We ran r²SCAN on a Ga atom (bonded to 4 O; 2.94 Å from the defect) at an O vacancy holding two H (charge +2; as one H on metal and a hydroxyl; the missing O was bonded to 1 In, 1 Ga and 1 Zn; nearest metals In at 2.0 Å, Ga at 2.0 Å, Zn at 2.5 Å, Zn at 2.9 Å and Ga at 2.9 Å) in a-InGaZnO4 obtained at a quenching rate of 3 K ps⁻¹ (remark: such values missed their lab check; a learned potential made the glass) and found that its ⁷¹Ga C_Q is 22.9 MHz and its electric-field-gradient (EFG) asymmetry η is 0.82.